Calculated properties

[r2SCAN meta-GGA] La6RuRh2Pd intermetallic in R3, #146: real part of the relative permittivity at 633 nm = 2.4, dielectric loss factor ε″ at 633 nm wavelength = 19
[r2SCAN meta-GGA] Pd4Cu4Ag intermetallic in P-1, #2: real part of the relative permittivity at 633 nm = -8.5, dielectric loss factor ε″ at 633 nm wavelength = 18
[r2SCAN meta-GGA] Dy5Ge3C in P63/mcm, #193: real part of the relative permittivity at 633 nm = 7.0, dielectric loss factor ε″ at 633 nm wavelength = 13
[r2SCAN meta-GGA] yttrium nickel boride (YNi2B2) in C2/c, #15: real part of the relative permittivity at 633 nm = -0.37, dielectric loss factor ε″ at 633 nm wavelength = 15
[r²SCAN+rVV10] AuGaBi3 in Ima2: real part of the relative permittivity at 633 nm = -16, dielectric loss factor ε″ at 633 nm wavelength = 28
[r2SCAN meta-GGA] zirconium rhodium iridium boride (Zr2Rh4Ir2B) in I4/mmm, #139: real part of the relative permittivity at 633 nm = 13, dielectric loss factor ε″ at 633 nm wavelength = 23
[r2SCAN meta-GGA] radium palladium oxide (Ra2PdO4) in I4/mmm, #139: real part of the relative permittivity at 633 nm = 0.74, dielectric loss factor ε″ at 633 nm wavelength = 3.3
[r²SCAN+rVV10] Y3Se2 in P-3m1: real part of the relative permittivity at 633 nm = -6.1, dielectric loss factor ε″ at 633 nm wavelength = 12